Simulation summary

compound, space group, system, theory, remark, substitutional energy [eV]
ScZr5N6, C2/m, "Hf substituting for Zr (site 3 of 3), 1 in 15", r²SCAN, doubtful: two programs disagree under PBEsol, 0.04
rock-salt cadmium sulphide, -, "substitutional Pd impurity at the Cd site, 1/27 substitution", rev-vdW-DF2, doubtful: it includes the strain energy of another functional's geometry, 0.93
TaNb6In, Pm-3, "Ge substituting for In, 1 in 4", PBEsol, -, -1.28
φ-AgIn₂, -, "substitutional Ga impurity at the Ag site, 1/8 substitution", HSE06, -, 0.17
α-arsenic tritelluride, "C2/m, no. 12", "substitutional S impurity at the As site (3-fold site), 1/12 substitution", LAK, doubtful: it includes the strain energy of another functional's geometry, 0.79
AlB2-type magnesium diboride, -, "substitutional P impurity at the B site, 1/48 substitution", r²SCAN, -, -0.43
cubic Cu1 Pt7, "Fm3̄m, no. 225", "substitutional Pb impurity at the Cu site, 1/4 substitution", LDA, doubtful: it includes the strain energy of another functional's geometry, 0.41
tetragonal Ge9 Si1, "I4̄, no. 82", "substitutional P impurity at the Si site, 1/4 substitution", PET-OMAD-S (machine-learned potential), -, 0.25